DFT results

We ran PBEsol on V_U^{×} in alpha-UH2O4 (56-atom cell, from the pure elements) and found that its E<sub>form</sub> is 14.82 eV.

When a neutral Ag vacancy (next to 6 Ag and 8 Sc) in Sc3CoAg2 [Cmmm] (36-atom cell, from the pure elements) is calculated with HSE06 (remark: doubtful: it includes the strain energy of another functional's geometry), the E<sub>form</sub> is 1.47 eV.